hexagonal SiC [P6_3mc], S_C at an a-type edge threading dislocation, 4H, Burgers vector b = 1/3⟨11-20⟩, dislocation line ∥ [0001], (1-100) glide plane, most stable core found, one defect every 10.1 Å along the dislocation; HSE06 on r2SCAN geometries (remark: not checked against measurements); ground-state charge of the core-segregated defect with EF at the middle of the band gap 0.00 e; lowest-formation-energy charge state in the bulk crystal, EF at midgap 2 e; ε(+1/0) − E_VBM,bulk at the core 1.28 eV; +2/+1 charge-state transition energy in the bulk crystal, away from the dislocation, referenced to the bulk valence band edge 2.62 eV; +1/0 charge-state transition energy in the bulk crystal, away from the dislocation, referenced to the bulk valence band edge 2.75 eV